DFT (r2SCAN) predicts that tetragonal Sr$_{2}$AgIn$_{4}$Al$_{3}$ [P$\bar{4}$m2] has an avg. Bader charge (Sr) of 1.38 e, an avg. Bader charge (Ag) of -0.56 e, an avg. Bader charge (In) of -0.81 e and an avg. Bader charge (Al) of 0.35 e.
DFT (r2SCAN) gives tetragonal Nb$_{8}$Ir [I4/mmm] an atomic volume of 17.5 A^3/atom.
hybrid DFT (HSE06) gives Cu3PS4 [I-42m] a calculated minimum direct energy gap of 2.27 eV and a calculated E$_{g}$^SOC of 2.10 eV.
r2SCAN+rVV10 gives hexagonal InGa$_{3}$Se$_{4}$ [P6$_{3}$mc] a shear elastic modulus of 18.4 GPa, an elastic modulus of 46.1 GPa, a lateral contraction ratio ν of 0.25, a density of 5.17 g/cm³, a bulk modulus of 26.3 GPa and a universal anisotropy index (5G_V/G$_{R}$ + K$_{V}$/K$_{R}$ − 6) of 2.6.
hybrid DFT (HSE06) predicts that orthorhombic Rb$_{2}$NbI$_{2}$Cl$_{4}$ [Fmmm] has a calculated band gap of 1.45 eV.
DFT (r2SCAN) predicts that Eu2Au2Sn5 [P21/m] has a largest local spin moment inside an integration sphere of 6.86 Bohr magnetons.
r2SCAN+rVV10 shifted to the HSE06 gap predicts that monoclinic Ba$_{2}$SbO$_{2}$SI [P2$_{1}$/m] has a refractive index n at 32° from [100] (λ = 589 nm) of 2.08, a refractive index at 589 nm for light polarized along b of 2.15 and a n(589 nm) at 35° from c of 2.31.
r2SCAN+U+rVV10 gives triclinic VBr$_{3}$ [P$\bar{1}$] a hole effective mass at 18° from the normal to the ac plane of 1.7 m₀, a hole effective mass at 29 degrees from the crystallographic a direction of 2.5 m₀ and a hole effective mass at 18 degrees from the crystallographic c direction of 6.4 m₀.
DFT (r2SCAN) gives AcNpPO2 [Cmcm] a saturation magnetisation μ_0M_s of 0.36 T.
DFT (r2SCAN) gives Ti2AlB6 [P6/mmm] an unscreened free-carrier plasma energy ħω_p of 4.31 eV, a smallest eigenvalue of the unscreened plasma frequency tensor of 4.03 eV, a ħω of the lowest plasmon of 22.85 eV, an absorptance averaged over the solar spectrum in the opaque limit of 45 %, a daylight transmittance of a 10 nm film of 21 % and a spectral width of the hyperbolic regime of 0.00 eV.
DFT (r2SCAN) predicts that orthorhombic Sc$_{5}$Mn$_{2}$Al$_{4}$ [Pbam] has a distance between the nearest scandium and manganese atoms of 2.72 angstrom, a distance between the nearest manganese and aluminum atoms of 2.76 angstrom and a distance between the nearest scandium and aluminum atoms of 2.95 angstrom.
DFT (r2SCAN) gives tetragonal SrHfPd$_{2}$ [P4/mmm] an elastic constant C$_{11}$ of 138 GPa, an elastic constant C$_{12}$ of 67.3 GPa, an elastic constant C$_{13}$ of 49.5 GPa, an elastic constant C$_{33}$ of 133 GPa, an elastic constant C$_{44}$ of 24.4 GPa and an elastic constant C$_{66}$ of 40.0 GPa.
DFT (r2SCAN) predicts that rhombohedral Ti$_{2}$Fe$_{3}$Sn$_{2}$ [R3m] has a mean Bader basin volume V$_{Bader}$ of Ti of 11.5 Å^3, a mean Bader basin volume V$_{Bader}$ of Fe of 15.2 Å^3 and a mean Bader basin volume V$_{Bader}$ of Sn of 23.0 Å^3.
DFT (r2SCAN) gives BaAu4Si2 [Cmmm] a calculated band gap of 0.00 eV.
DFT (r2SCAN) predicts that hexagonal SrAl$_{3}$ [P6$_{3}$/mmc] has a ΔE$_{f}$ of -0.19 eV atom⁻¹.
DFT (r2SCAN) predicts that tetragonal Zn$_{3}$Ga [I4/mmm] has a principal component of the electric field gradient at the gallium site of 0.73 ×10²¹ V/m², a Ga-site field-gradient asymmetry parameter of 0.00, a Ga NQCC (absolute value) of 3.01 MHz and a highest nuclear quadrupole resonance frequency of gallium of 1.50 MHz.
DFT (r2SCAN) gives LaPdCuGe2 [I-4m2] a distance between the nearest copper and germanium atoms of 2.50 angstrom, a distance between the nearest palladium and germanium atoms of 2.50 angstrom and a distance between the nearest lanthanum and germanium atoms of 3.30 angstrom.
DFT (r2SCAN) predicts that C1b MnAuSn has a calculated band gap of 0.00 eV.
DFT (r2SCAN) predicts that tetragonal Nb$_{2}$VIn [P4/mmm] has an imaginary part of the interband dielectric function at 0.5 eV of 41, an imaginary part of the interband dielectric function at 0.75 eV of 34, an imaginary part of the interband dielectric function at 1 eV of 32, an imaginary part of the interband dielectric function at 1.25 eV of 35, an imaginary part of the interband dielectric function at 1.5 eV of 35 and an imaginary part of the interband dielectric function at 2 eV of 29.
hybrid DFT (HSE06) gives swedenborgite (NaBe$_{4}$SbO$_{7}$) a calculated minimum direct energy gap of 5.71 eV, a calculated E$_{g}$^SOC of 5.72 eV and a calculated minimum direct band gap with spin-orbit coupling of 5.72 eV.
DFT (r2SCAN) gives orthorhombic ZrGaGe [Cmcm] a small-sphere absorption in water over the 400–700 nm range of 9.5 μm²/μm³ and a small-sphere absorption in water over the 700–1350 nm range of 6.0 μm²/μm³.
r2SCAN shifted to the HSE06 gap gives trigonal Rb$_{3}$AcU$_{2}$O$_{9}$ [P$\bar{3}$m1] a direct absorption edge (α = 1 μm⁻¹) of 4.40 eV, a calculated absorption threshold measured from the band-gap energy of 0.71 eV, a direct absorption edge (α = 10 μm⁻¹) of 4.62 eV, an optical absorption coefficient for vertical transitions at a wavelength of 589 nm of 0.00 per μm and an ideal solar conversion efficiency of a 0.5 micron thick PV cell without phonon-assisted absorption of 0.0 %.
DFT (r2SCAN) predicts that cubic Ti$_{3}$Bi [Pm$\bar{3}$n] has a Ti 3d contribution to N(E$_{F}$) in states per eV per Ti atom of 0.63, a Bi 6s contribution to N(E$_{F}$) in states per eV per Bi atom of 0.003 and a Bi 6p contribution to N(E$_{F}$) in states per eV per Bi atom of 0.054.
r2SCAN+rVV10 gives orthorhombic BaPdBi$_{2}$ [Cmmm] an imaginary part of the interband dielectric function at 3 eV of 9.1 and an imaginary part of the interband dielectric function at 5 eV of 8.9.